{"compound": "Sn_2 on F-terminated TiN(111), F filling every site of the next N layer", "system": "minimum-energy configuration found, non-reacted with the surface", "method": "RPBE", "remark": "the same calculation in r2SCAN+rVV10 missed its lab check; rests on an intact structure that is metastable against reacting with the surface; an idealized termination", "cluster binding energy per atom vs. separated adatoms on the surface (positive = bound) [eV]": 1.11, "E_detach (one atom to an isolated adatom) [eV]": 2.21}
{"compound": "4-atom Nb cluster on hydroxylated monoclinic HfO2(-111), with 2.3 terminal OH and 2.3 bridging OH per nm²", "system": "minimum-energy configuration found, non-reacted with the surface", "method": "HSE06+D3(BJ)//r2SCAN+rVV10", "remark": "the same calculation in r2SCAN+rVV10 missed its lab check; rests on an intact structure that is metastable against reacting with the surface", "cluster binding energy per atom vs. separated adatoms on the surface (positive = bound) [eV]": 1.59, "binding energy per atom relative to free atoms (positive = bound) [eV]": 4.38, "splitting energy into 2-atom + 2-atom adsorbed clusters [eV]": 2.49}
{"compound": "Ti_6 on clean rutile TiO2(110)", "system": "minimum-energy configuration found, non-reacted with the surface", "method": "rev-vdW-DF2", "remark": "the same calculation in r2SCAN+rVV10 missed its lab check; the intact adatom is only metastable; a larger cell may hold a lower, longer shape; rests on an intact structure that is metastable against reacting with the surface; depends on the slab's thickness", "cluster binding energy per atom vs. separated adatoms on the surface (positive = bound) [eV]": -0.64}
{"compound": "a 2-atom Re cluster on Pt(111)", "system": "lowest form found, unreacted with the surface", "method": "RPBE", "remark": "the same calculation in r2SCAN+rVV10 missed its lab check", "cluster binding energy per atom vs. separated adatoms on the surface (positive = bound) [eV]": 0.42, "E_detach (one atom to an isolated adatom) [eV]": 0.84, "E_form per atom (vs. bulk metal) [eV]": 2.10, "binding energy per atom relative to free atoms (positive = bound) [eV]": 4.94}
{"compound": "Sn_4/(2×1)-O/W(110) (θ_O = 0.5 ML, O at 3-fold hollow sites)", "system": "minimum-energy configuration found, non-reacted with the surface", "method": "DFT (PBEsol)", "remark": "the same calculation in r2SCAN+rVV10 missed its lab check; a larger cell may hold a lower, longer shape; the flat form isn't level", "cluster binding energy per atom vs. separated adatoms on the surface (positive = bound) [eV]": -0.09, "E_detach (one atom to an isolated adatom) [eV]": -0.40, "splitting energy into 2-atom + 2-atom adsorbed clusters [eV]": -0.52}
{"compound": "adsorbed 3-atom Cu cluster on the bare NiSi(010) surface, indexed in Pnma with the shortest axis as b", "system": "putative global minimum, including any reaction with the surface", "method": "r2SCAN+rVV10", "remark": "this method missed its lab check; may include a change of the surface itself; it reacts with the surface, and a lower structure may well be missing; the thin slab distorts; the surface is metastable, as it has a lower form", "cluster binding energy per atom vs. separated adatoms on the surface (positive = bound) [eV]": -0.07, "E_form per atom (vs. bulk metal) [eV]": -0.22}
{"compound": "Bi_2/MgO(100) (clean surface)", "system": "minimum-energy configuration found, non-reacted with the surface", "method": "HSE06+D3(BJ)//r2SCAN+rVV10", "remark": "the same calculation in r2SCAN+rVV10 missed its lab check", "cluster binding energy per atom vs. separated adatoms on the surface (positive = bound) [eV]": 1.02, "E_detach (one atom to an isolated adatom) [eV]": 2.05, "binding energy per atom relative to free atoms (positive = bound) [eV]": 1.72}
{"compound": "3-atom Sn nanocluster on a single-layer 1T-HfS2 nanosheet", "system": "minimum-energy configuration found, non-reacted with the surface", "method": "rev-vdW-DF2", "remark": "the same calculation in r2SCAN+rVV10 missed its lab check", "cluster binding energy per atom vs. separated adatoms on the surface (positive = bound) [eV]": 0.15, "E_detach (one atom to an isolated adatom) [eV]": 0.63}